Crystal	Symmetry	Case	Functional	Result
Sn3Ge9Si4	P3m1	B-on-Si substitution (B_Si) (next to 1 Ge and 3 Sn), x_B = 25%	PBE+D3(BJ)	calculated gap between filled and empty levels 0.000 eV
Hf2ZrTiSi8	Pm	-	DFT-PBE	density of states within about 0.4 eV of the Fermi level 0.251 states/eV per atom
Fe2PtPd(1 1 0) surface	Pmmm	film thickness 6.5 Å	DFT-PBEsol	density of states within about 0.2 eV of the Fermi level 0.858 states/eV per atom; spin polarisation near the Fermi level -66.80 %; largest spin moment on one atom 3.063 μB
Nb8Ni2SnSi	P422	-	SevenNet-0 (machine-learned potential)	energy of formation -0.19 eV/atom